Simulation summary

a shorted capacitor of polar (Pca21) Hf0.5Zr0.5O2 (001) between Ti-ended TiN(111) electrodes, 8 cation planes thick, ordered alloy, rock-salt TiN strained to fit the film, abrupt single-domain model, polarization counted from cubic fluorite, with Ta in place of the metal of the electrode's first plane at its top interface, polarized away from the top interface | HSE06 band edges on the r2SCAN+rVV10 line-up (remark: this method missed its lab check; the film became distorted at an interface) | electron Schottky barrier height with polarization pointing away from the interface 1.40 eV | electron injection barrier at the electrode to which the polarization points 0.81 eV | hole Schottky barrier height with polarization pointing away from the interface 4.34 eV | hole Schottky barrier height with polarization pointing toward the interface 4.92 eV
reaction Si3H8* → SiH3SiH2* + SiH3* on Ni-terminated δ-Ni2Si(100) (axes b < a < c) precovered with 5.7 Cl per nm², 1.05 nm² cell | harmonic transition-state theory on r2SCAN+rVV10//rev-vdW-DF2 (remark: the same calculation in rev-vdW-DF2 missed its lab check on clean surfaces' barriers; an adsorbed state may be short-lived; it may split as it lands; only an estimate, as no saddle converged) | base-10 logarithm of the forward reaction rate constant in s⁻¹ at 200 °C 5.1 | base-10 logarithm of the forward reaction rate constant in s⁻¹ at 300 °C 6.3 | base-10 logarithm of the forward reaction rate constant in s⁻¹ at 400 °C 7.1